Computed values

PBEsol ΔSCF on r2SCAN+rVV10 geometries predicts that a surface W atom (bonded to 10 W, and to N of the adsorbate; 0.1 Å above the adsorbate-free surface's top heavy atom) beside intact adsorbed SiMe3(NEt2) on clean W(110) surface (coverage 0.88 per nm²) (remark: its lab check passed, but had no case like this) has a core-level W 4f7/2 binding energy (from the Fermi level, calibrated to one measured line) of 31.30 eV and a core-level W 4f7/2 binding-energy shift (relative to the substrate's own line) of -0.10 eV.
PBEsol ΔSCF on r2SCAN geometries predicts that a W atom (bonded to 1 O at 2.29 Å and 11 W at 2.72 to 3.32 Å; 2.9 Å from the defect's centre; 1.4 Å into the electrode from the electrode's outer plane that the polarization points towards) at a W vacancy (in the electrode's outer plane that the polarization points towards) in a stack of orthorhombic Hf0.5Zr0.5O2 between W(001) electrodes with 6.0 more O per nm² (remark: atoms' shifts narrowly missed their lab check; one small model of the interface; the stack has a lower, rebuilt form; includes a wider rearrangement of the stack; atoms move off their sites) has a core-level W 4f7/2 binding energy (from the Fermi level, calibrated to one measured line) of 31.26 eV, a core-level W 4f binding-energy shift (relative to the mean line inside the electrode without the defect) of 0.21 eV, an initial-state part of the W 4f shift (relative to the mean line inside the electrode without the defect) of 0.28 eV and a final-state (screening) part of the W 4f shift (relative to the mean line inside the electrode without the defect) of -0.07 eV.
PBEsol ΔSCF on r2SCAN geometries gives a W atom (bonded to 2 O at 2.06 to 2.14 Å, 1 N at 2.13 Å and 6 W at 2.69 to 3.24 Å; bonded to the added N; in the electrode's outer plane) at N on O's site (1.2 Å outside the electrode's outer plane) in a stack of a-Al2O3 between two W(110) contacts (6.2 extra O/nm²) (remark: atoms' shifts narrowly missed their lab check; one small model of the interface; the stack has a lower, rebuilt form) a core-level W 4f7/2 binding energy (from the Fermi level, calibrated to one measured line) of 31.63 eV, a core-level W 4f binding-energy shift (relative to the mean line inside the electrode without the defect) of 0.47 eV, an initial-state part of the W 4f shift (relative to the mean line inside the electrode without the defect) of 0.54 eV and a final-state (screening) part of the W 4f shift (relative to the mean line inside the electrode without the defect) of -0.07 eV.
LAK ΔSCF on r2SCAN geometries predicts that a W atom (bonded to 10 W at 2.64 to 3.15 Å and 1 Hf at 3.18 Å; 3.8 Å from the defect's centre; in the electrode's outer plane) at C on O's site (1.4 Å outside the electrode's outer plane) in a stack of m-HfO2(010) between W(110) electrodes (remark: atoms' shifts narrowly missed their lab check; one small model of the interface; atoms move off their sites) has a core-level W 4f7/2 binding energy (from the Fermi level, calibrated to one measured line) of 30.56 eV and a core-level W 4f binding-energy shift (relative to the mean line inside the electrode without the defect) of -0.51 eV.